LaPt2Ga (space group #63) by DFT (PBE) -> density 12.41 g/cm3, energy above the convex hull of competing phases 54 meV/atom, cohesive energy of the solid 5.44 eV per atom, DOS at the Fermi level 0.54 per eV per atom
Tl2SnTe2 (space group #1), non-spin-polarized by r²SCAN+rVV10 -> density 7.77 g/cm3, cohesive energy of the solid 2.93 eV per atom
α-gallium germanium telluride by DFT (PBE) -> density 4.87 g/cm3, energy above the convex hull of competing phases 1 meV/atom, cohesive energy of the solid 3.17 eV per atom [lab value: density = 5.3 g/cm³ (rhombohedral, directly measured, below X-ray density)]
europium thiosilicate (Eu2SiS4) (space group #11) by r2SCAN meta-GGA -> density 4.61 g/cm3, energy above the convex hull of competing phases -44 meV/atom, cohesive energy of the solid 4.75 eV per atom [lab value: density = 4.561 g/cm³ (monoclinic, single crystal, calculated from X-ray cell)]